Simulation summary

Ra$_3$Zn$_2$Ga [C2/c] by r²SCAN => mean E$_{vac}$ for a set of vacancies 0.94 eV
Ni$_3$Pd$_2$ [R$\bar{3}$m] by r²SCAN => mean E$_{vac}$ for a set of vacancies 1.27 eV
UMn$_6$Ge$_6$ [P6/mmm] by r²SCAN => mean E$_{vac}$ for a set of vacancies 1.43 eV
Mn$_3$Fe$_2$Ge$_3$ [P6$_3$/mcm] by r²SCAN => mean E$_{vac}$ for a set of vacancies 0.79 eV
TaCuGa$_2$ [P4/mmm] by r²SCAN => mean E$_{vac}$ for a set of vacancies 0.82 eV
La$_2$Cu$_7$Al$_3$ [P2/m] by r²SCAN => mean E$_{vac}$ for a set of vacancies 1.36 eV
Ni$_3$IrSb$_8$ [P2/m] by r²SCAN => mean E$_{vac}$ for a set of vacancies 1.83 eV
MnFe$_{14}$Rh [Cmmm] by r²SCAN => mean E$_{vac}$ for a set of vacancies 1.72 eV
Ho5Ni2Bi [I4/mcm] by r²SCAN => mean E$_{vac}$ for a set of vacancies 0.97 eV
Ti$_2$ZnSi$_4$ [Cmcm] by r²SCAN => mean E$_{vac}$ for a set of vacancies 0.32 eV
Mn$_3$Au$_{11}$ [C2/m] by r²SCAN => mean E$_{vac}$ for a set of vacancies 0.67 eV
B2 YCd [Pm$\bar{3}$m] by r²SCAN => mean E$_{vac}$ for a set of vacancies 1.50 eV